DFT results

We ran DFT-HSE06 on PtCs2H4 (P42/mnm) and found that its energy of formation is -0.48 eV/atom.
When Bi4Ga4CdS (010) (R3m) (8.9 Å thick layer) is calculated with DFT-HSE06 (remark: doubtful: it includes the strain energy of another functional's geometry), the surface energy is 0.32 J/m2.
When Ca3IrO6 (R-3) is calculated with DFT (LDA) (remark: doubtful: it includes the strain energy of another functional's geometry), the energy of formation is -2.49 eV/atom.
When a neutral missing aluminum atom in AlGa2Co3 (P4/mmm) (24-atom supercell) is calculated with DFT-r2SCAN, the density of states within about 0.4 eV of the Fermi level is 0.401 states/eV per atom.
We ran r2SCAN+SOC on In substituting for Hg in CdHgZnS3 (P21) (1 in 6) (remark: doubtful: it includes the strain energy of another functional's geometry) and found that its substitution energy is -0.06 eV.
We ran HSE12 on Cd3S2Se (Fdd2) and found that its calculated smallest direct gap is 2.161 eV.
When Pt2ZrSe4Te2 (Cm) is calculated with r2SCAN+rVV10+SOC, the density of states within about 0.2 eV of the Fermi level is 0.158 states/eV per atom.
When Cu2AgNi (100) (I4/mmm) (7.5 Å thick layer) is calculated with DFT (LDA), the work function is 4.93 eV.
When substitutional silicon on the bismuth site (site 2 of 3) in Bi3SbTe6 (P21/m) (1 out of 12) is calculated with DFT-PBEsol, the substitution energy is 1.01 eV.
We ran r2SCAN+SOC on Al2Ag3La (P6/mmm) and found that its density of states within about 0.4 eV of the Fermi level is 0.531 states/eV per atom.
When the (001) surface of Hf2Nb2C3 (C2/m) (5.3 Å film) is calculated with DFT-PBEsol, the surface energy is 2.59 J/m2.
We ran MACE-MPA-0 (machine-learned potential) on Zr5NO2 (C2/c) and found that its lowest optical phonon at the zone centre (negative if imaginary) is 95.83 cm⁻¹.
When Al3InP2As2 (R3m) is calculated with vdW-DF-cx (remark: doubtful: it includes the strain energy of another functional's geometry), the energy of formation is -0.42 eV/atom.
When substitutional silver on the nickel site in Al4NiPt2Ru (I4/mmm) (1 out of 4) is calculated with DFT (LDA), the density of states within about 0.4 eV of the Fermi level is 0.340 states/eV per atom.
When Ta substituting for Ag in chalcopyrite AgGaSe2 (I-42d) (1 in 10) is calculated with HISS (remark: doubtful: the k-points may have missed a band edge, or a crossing of bands), the calculated gap between filled and empty levels is 0.094 eV.
When Ir2LaGeSi (100) (I4mm) (16.5 Å thick layer) is calculated with PET-OMAD-S (machine-learned potential), the surface energy is 1.71 J/m2.
We ran PET-OMAD-S (machine-learned potential) on wurtzite LiBr (10-10) (P63mc) (7.2 Å thick layer) and found that its surface energy is 0.18 J/m2.
We ran PET-OMat-S (machine-learned potential) on a neutral K vacancy (14-fold site) in K3Cu3As2 (R-3m) (32-atom cell, from the pure elements) and found that its defect formation energy is 1.00 eV.
We ran PBEsol+DMFT on a 2D sheet of CrSeBr (Pmmn) (layer number N = 1) and found that its largest lasting moment of a d shell in the paramagnet is 3.286 μB and its largest instantaneous moment of a d shell is 3.477 μB.
We ran DFT-PBEsol on Mn2CaNP (100) (Cmcm) (3.6 Å thick layer) and found that its work function is 3.56 eV.
We ran DFT-HSE06 on UAgLiF8 (I-4m2) and found that its calculated band gap is 2.60 eV.
We ran r2SCAN+SOC on a neutral In vacancy (site 3 of 4) in Ba2In5Al3 (P-4m2) (30-atom cell, from the pure elements) (remark: doubtful: it includes the strain energy of another functional's geometry) and found that its defect formation energy is 1.33 eV.
We ran DFT (LDA) on substitutional lead on the ruthenium site in Ru2ZrBa3O9 (P63/mmc) (1 out of 4) (remark: doubtful: it includes the strain energy of another functional's geometry) and found that its substitution energy is 1.96 eV.
When HfNb3C2N2 (Cm) is calculated with PET-MAD-S 1.6 (machine-learned potential), the lowest optical phonon at the zone centre (negative if imaginary) is 150.3 cm⁻¹.
We ran DFT-HSE06 on AuIr2La3Mg3 (10-10) (P-62m) (19.6 Å thick layer) and found that its calculated band gap is 0.00 eV.
When AlIn4P2As3 (Imm2) is calculated with AM05, the calculated widest gap near the Fermi level is 0.415 eV and the calculated gap between filled and empty levels is 0.415 eV.
When the (001) surface of NaCrF6 (Fm-3m) (8.1 Å film) is calculated with DFT-HSE06, the largest spin moment on one atom is 0.893 μB.
When substitutional barium on the strontium site in GaNiMgSr (R3m) (1 out of 8) is calculated with GAM (remark: doubtful: it includes the strain energy of another functional's geometry), the substitution energy is 0.15 eV.
When In3Y9N2 (P-3m1) is calculated with BLYP, the density of states within about 0.4 eV of the Fermi level is 0.706 states/eV per atom.
When substitutional sodium on the tungsten site in WNiO4 (P2/c) (1 out of 4) is calculated with DFT-HSE06 (remark: not the ground state), the substitution energy is 11.86 eV.
When SnMgPAs (010) (Cc) (8.5 Å thick layer) is calculated with DFT-r2SCAN, the electron affinity is 4.28 eV.
We ran MACE-MPA-0 (machine-learned potential) on Ga2CuPd3 (Ibam) and found that its energy of formation is -0.49 eV/atom.